Simulation summary

formula	case	theory	remark	result
ordinary Si–Si bond with additional N in the vicinity of the interface of SiO2 with (001) silicon (model 2)	1.9 Å into the Si from interface 1	HISS	one site in one model; not checked against measurements	binding energy (positive if bound) relative to a free N atom (charge 0 before and after) 5.70 eV; binding energy (positive if bound) relative to a free N atom (Fermi level at the CBM of Si) 5.70 eV
near-interface V_O plus N for Al2O3 on As-terminated GaAs(001)	1.8 Å into the amorphous Al2O3 from interface 1, the upper As-terminated (001) face of GaAs against Al2O3	r²SCAN	one site in one model; not checked against measurements	binding energy (positive if bound) relative to a free N atom (charge -1 before and after) 9.51 eV; binding energy (positive if bound) relative to a free N atom (Fermi level at the VBM of GaAs) 8.27 eV; binding energy (positive if bound) relative to a free N atom (Fermi level at mid-gap of GaAs) 8.70 eV; binding energy (positive if bound) relative to a free N atom (Fermi level at the CBM of GaAs) 9.13 eV
regular Si-Si bond with added N near the interface of Si4O5N2 on Si(001)	0.1 Å into the amorphous Si4O5N2 from interface 2	HISS	one site in one model; a lower state of another sort isn't counted; not checked against measurements	binding energy (positive if bound) relative to a free N atom (charge 0 before and after) 5.61 eV; binding energy (positive if bound) relative to a free N atom (Fermi level at mid-gap of Si) 5.61 eV
V_O with added N near the a-Al2O3/a-InGaZnO4 interface	0.7 Å into the amorphous InGaZnO4 from interface 2	r²SCAN	one site in one model; a lower structure may be missing; the passivant doesn't stay bonded at the defect; includes a wider rearrangement of the stack; an unsure charge correction; its depth differs with its charge; not checked against measurements	binding energy (positive if bound) relative to a free N atom (Fermi level at the VBM of amorphous InGaZnO4) 5.19 eV; binding energy (positive if bound) relative to a free N atom (Fermi level at mid-gap of amorphous InGaZnO4) 2.92 eV
a regular C-C bond with added N near the interface of SiO2 on the polar faces of 4H-SiC (model 4)	1.1 Å into the 4H-SiC from interface 1, the Si face, (0001), of 4H-SiC against SiO2	HISS	one site in one model; the defect moves or rebonds away from this site; not checked against measurements	binding energy (positive if bound) relative to a free N atom (charge +2 before and after) 4.71 eV; binding energy (positive if bound) relative to a free N atom (charge -1 before and after) 5.04 eV; binding energy (positive if bound) relative to a free N atom (Fermi level at the CBM of 4H-SiC) 4.04 eV
V_O + N near the interface of o-Hf0.5Zr0.5O2(100) on amorphous Al2O3	0.7 Å into the amorphous Al2O3 from interface 1	HISS	one site in one model; not checked against measurements	binding energy (positive if bound) relative to a free N atom (charge 0 before and after) 5.93 eV; binding energy (positive if bound) relative to a free N atom (Fermi level at the CBM of orthorhombic Hf0.5Zr0.5O2) 9.18 eV
an O vacancy with added N near the interface of amorphous SiO2 on amorphous InGaZnO4 (model 2)	0.5 Å into the amorphous SiO2 from interface 2	HSE	one site in one model; includes a wider rearrangement of the stack; the passivant doesn't stay bonded at the defect; an unsure charge correction; not checked against measurements	binding energy (positive if bound) relative to a free N atom (Fermi level at the VBM of amorphous InGaZnO4) 6.37 eV
V_O–N complex near the m-HfO2(001)/a-SiO2 interface	0.6 Å into the amorphous SiO2 from interface 1	r²SCAN	one site in one model; the defect moves or rebonds away from this site; includes a wider rearrangement of the stack; not checked against measurements	binding energy (positive if bound) relative to a free N atom (charge +1 before and after) 4.62 eV
V_O + N near the interface of o-Hf0.5Zr0.5O2(100) on amorphous SiO2	0.7 Å into the orthorhombic Hf0.5Zr0.5O2 from interface 1	r²SCAN	one site in one model; a lower state of another sort isn't counted; includes a wider rearrangement of the stack; not checked against measurements	binding energy (positive if bound) relative to a free N atom (charge +2 before and after) 1.99 eV
an O vacancy with added N near the interface of amorphous La2O3 on amorphous SiO2	1.8 Å into the amorphous La2O3 from interface 1	r²SCAN	one site in one model; the defect moves or rebonds away from this site; a lower structure may be missing; includes a wider rearrangement of the stack; not checked against measurements	binding energy (positive if bound) relative to a free N atom (charge +2 before and after) 2.43 eV
normal Si–Si bond plus one extra N atom near the interface of SiO2 with Si0.5Ge0.5(001) pseudomorphically strained to Si	1.6 Å into the Si0.5Ge0.5 from interface 1	HISS	one site in one model; its rebonding leaves an atom further out short of a bond; not checked against measurements	binding energy (positive if bound) relative to a free N atom (charge 0 before and after) 5.84 eV; binding energy (positive if bound) relative to a free N atom (Fermi level at the CBM of Si0.5Ge0.5) 6.40 eV